Computed values

## Ca2PtAu in Fm-3m, neutral Pt vacancy, 32-atom cell
r2SCAN results
density of states within about 0.4 eV of the Fermi level: 0.465 states/eV per atom

## Pd2AgCuIn in R3m, (11-20) surface, 4.3 Å film
N12 results
work function: 4.07 eV

## Sr7Au3 in P63mc
r²SCAN+SOC results
density of states within about 0.4 eV of the Fermi level: 0.784 states/eV per atom

## Ga2PSb in Pmn21
vdW-DF2 results
bulk modulus: 43 GPa